| Formula | System | Method | Remark | Energy change on filling the oxygen vacancy from ½N2 (charge +2 before and -1 after, Fermi level at the conduction band edge, negative if favourable) [eV] |
|---|---|---|---|---|
| N occupying the oxygen site in amorphous 1:1:2 In-Ga-Zn oxide | averaged across sites | HSE | a learned potential made the glass; not checked against measurements, and a related check on crystals missed | -0.18 |